Simulation summary

Q: What does r2SCAN give for ZrBaN2 in R-3m (+1.6% biaxial strain parallel to (10-10), zero out-of-plane strain)?
A: The nearest-neighbor distance averaged over all atoms is 2.428 Å, the minimum first-shell distance around N is 2.295 Å and the longest N bond length in the first coordination shell is 2.321 Å.

Q: What does PBEsol give for Ir3GaGe2 in P6/mmm (on the lattice of Co3GaGe2)?
A: The nearest-neighbor distance averaged over all atoms is 2.390 Å and the ⟨d⟩ from the Ir site to its 10 NNs is 2.436 Å.

Task: estimate the PBEsol result for CoFe9Mn2 in P-6m2 (-4.5% strain along the [0001] axis, no transverse cell relaxation).
Answer: nearest-neighbor distance averaged over all atoms 2.311 Å, minimum first-shell distance around Mn 2.320 Å and longest Mn bond length in the first coordination shell 2.433 Å

Task: estimate the PBEsol result for FeY2C2 in C2/m (+3% biaxial strain parallel to (001), zero out-of-plane strain).
Answer: nearest-neighbor distance averaged over all atoms 2.083 Å, minimum first-shell distance around C 1.859 Å and longest C bond length in the first coordination shell 1.877 Å

Task: estimate the r2SCAN result for SnHf2 in I4/mmm (+3% biaxial strain parallel to (001), zero out-of-plane strain).
Answer: nearest-neighbor distance averaged over all atoms 3.106 Å, minimum first-shell distance around Sn 3.106 Å and longest Sn bond length in the first coordination shell 3.773 Å

Q: What does r2SCAN give for LuAg2O4 in I41/a (on the lattice of LuCu2O4)?
A: The nearest-neighbor distance averaged over all atoms is 2.028 Å and the ⟨d⟩ from the Ag site to its 4 NNs is 1.998 Å.

Task: estimate the r2SCAN result for AlAsO4 in C2221 (on the lattice of GaAsO4).
Answer: nearest-neighbor distance averaged over all atoms 1.693 Å and ⟨d⟩ from the Al site to its 4 NNs 1.749 Å

Q: What does r2SCAN+D3(BJ) give for AuYSTe in R-3m (cell parameters taken from LaAuSTe)?
A: The nearest-neighbor distance averaged over all atoms is 2.736 Å and the ⟨d⟩ from the Y site to its 4 NNs is 2.795 Å.

Task: estimate the HSE06 result for 6H-ZnS in P63mc (+3% strain along the [11-20] axis, no transverse cell relaxation).
Answer: nearest-neighbor distance averaged over all atoms 2.362 Å, minimum first-shell distance around S 2.361 Å and longest S bond length in the first coordination shell 2.377 Å

Q: What does HSE06+D3 give for SnS2 in R-3m (+2.4% uniaxial strain along [1-100], other dimensions held)?
A: The nearest-neighbor distance averaged over all atoms is 2.558 Å, the minimum first-shell distance around S is 2.558 Å and the longest S bond length in the first coordination shell is 2.591 Å.

Task: estimate the r2SCAN result for ordered Nb3In0.5Ga0.5 in Pm-3 (+2.4% strain along the [111] axis, no transverse cell relaxation).
Answer: nearest-neighbor distance averaged over all atoms 2.656 Å

Task: estimate the r2SCAN result for PdMnN2 in I-42d (-3.6% strain along the [100] axis, no transverse cell relaxation).
Answer: nearest-neighbor distance averaged over all atoms 1.833 Å, minimum first-shell distance around N 1.750 Å and longest N bond length in the first coordination shell 1.766 Å

Task: estimate the r2SCAN result for PtV in Pm-3m (cell parameters taken from TiPt).
Answer: nearest-neighbor distance averaged over all atoms 2.740 Å and ⟨d⟩ from the V site to its 8 NNs 2.740 Å

Task: estimate the r2SCAN result for Sc3As2Se in P-3m1 (cell parameters taken from Sc3As2S).
Answer: nearest-neighbor distance averaged over all atoms 2.673 Å and ⟨d⟩ from the Se site to its 6 NNs 2.760 Å

Task: estimate the HSE06 result for ordered Hg0.25Cd0.75S0.25Te0.75 in R3m (cell parameters taken from HgZn3STe3).
Answer: nearest-neighbor distance averaged over all atoms 2.604 Å and mean radius of the first coordination shell around the cadmium site 2.608 Å

Q: What does r2SCAN give for Pd4MnTi3 in P4/mmm (-2.4% biaxial strain parallel to (001), zero out-of-plane strain)?
A: The nearest-neighbor distance averaged over all atoms is 2.583 Å, the minimum first-shell distance around Pd is 2.590 Å and the longest Pd bond length in the first coordination shell is 3.263 Å.